Simulation summary

compound	symmetry	case	theory	remark	result
ordered Mg0.2Hg0.4Cd0.4Se	I-4m2, #119	Cl interstitial (Cl_i)	r²SCAN+rVV10, against HSE06's band edges	-	defect donor level below the conduction band edge 0.25 eV; energy of the defect's acceptor level (E_VBM = 0) 0.73 eV; ionisation energy of the defect's deepest level with respect to the closer band edge 0.25 eV
Sc2S3	Fddd	Pd on Sc's site	r²SCAN, against HSE06's band edges	-	defect donor level below the conduction band edge 1.10 eV; energy of the defect's acceptor level (E_VBM = 0) 1.40 eV; ionisation energy of the defect's deepest level with respect to the closer band edge 0.89 eV
IrSc3O6	R-3, #148	Ir-site Lu (LuIr)	r²SCAN, against HSE06's band edges	-	defect donor level below the conduction band edge 3.39 eV; energy of the defect's acceptor level (E_VBM = 0) 2.79 eV; ionisation energy of the defect's deepest level with respect to the closer band edge 1.08 eV
MgCdSi2P4	I-4	Ga on Si's site	r²SCAN, against HSE06's band edges	-	defect donor level below the conduction band edge 1.81 eV; energy of the defect's acceptor level (E_VBM = 0) 0.30 eV; ionisation energy of the defect's deepest level with respect to the closer band edge 0.30 eV
Ga4Sr3O9	P-1, #2	O self-interstitial (O_i)	r²SCAN, against HSE06's band edges	-	defect donor level below the conduction band edge 3.50 eV; energy of the defect's acceptor level (E_VBM = 0) 2.62 eV; ionisation energy of the defect's deepest level with respect to the closer band edge 2.02 eV
ordered MgTe0.5Se0.5	R3m, #160	Li interstitial (Li_i)	a hydrogen-like model (on r²SCAN+rVV10's band mass)	a hydrogen-like estimate	defect donor level below the conduction band edge 0.06 eV; ionisation energy of the defect's deepest level with respect to the closer band edge 0.06 eV
B4C	Cm	Ti on B's site	r²SCAN, against HSE06's band edges	-	defect donor level below the conduction band edge 1.29 eV; energy of the defect's acceptor level (E_VBM = 0) 2.73 eV; ionisation energy of the defect's deepest level with respect to the closer band edge 1.29 eV
BeHgTe2	I-42d, #122	Te-site Bi (BiTe)	r²SCAN+rVV10, against HSE06's band edges	-	defect donor level below the conduction band edge 1.79 eV; energy of the defect's acceptor level (E_VBM = 0) 0.39 eV; ionisation energy of the defect's deepest level with respect to the closer band edge 0.39 eV
SnBi12O20	I23, #197	Sn-site Fe (FeSn)	r²SCAN, against HSE06's band edges	-	defect donor level below the conduction band edge 2.22 eV; energy of the defect's acceptor level (E_VBM = 0) 1.30 eV; ionisation energy of the defect's deepest level with respect to the closer band edge 1.30 eV; defect PL peak position 1.13 eV
MgLa2O2Se2	P-4m2, #115	Se-site P (PSe)	r²SCAN, against HSE06's band edges	-	defect donor level below the conduction band edge 2.53 eV; energy of the defect's acceptor level (E_VBM = 0) 1.45 eV; ionisation energy of the defect's deepest level with respect to the closer band edge 1.45 eV
rhombohedral perovskite AlBiO3	-	O self-interstitial (O_i)	r²SCAN, against HSE06's band edges	-	defect donor level below the conduction band edge 3.19 eV; energy of the defect's acceptor level (E_VBM = 0) 2.60 eV; ionisation energy of the defect's deepest level with respect to the closer band edge 1.54 eV
Lu3AlO6	R-3	interstitial Mg	r²SCAN, against HSE06's band edges	-	defect donor level below the conduction band edge 1.24 eV; ionisation energy of the defect's deepest level with respect to the closer band edge 1.24 eV
c-Zr3N4	-	Be interstitial (Be_i)	a hydrogen-like model (on r²SCAN's band mass)	a hydrogen-like estimate	defect donor level below the conduction band edge 0.00 eV; ionisation energy of the defect's deepest level with respect to the closer band edge 0.01 eV
Y2Ba3O6	I4/mmm, #139	K interstitial (K_i)	a hydrogen-like model (on r²SCAN's band mass)	a hydrogen-like estimate	defect donor level below the conduction band edge 0.01 eV; ionisation energy of the defect's deepest level with respect to the closer band edge 0.01 eV
Ga4HgSb4Te	R3m, #160	Ca interstitial (Ca_i)	a hydrogen-like model (on r²SCAN's band mass)	a hydrogen-like estimate	defect donor level below the conduction band edge 0.00 eV; ionisation energy of the defect's deepest level with respect to the closer band edge 0.01 eV
YLa3O6	R-3, #148	Cu interstitial (Cu_i)	r²SCAN, against HSE06's band edges	-	defect donor level below the conduction band edge 1.09 eV; energy of the defect's acceptor level (E_VBM = 0) 4.29 eV; ionisation energy of the defect's deepest level with respect to the closer band edge 1.27 eV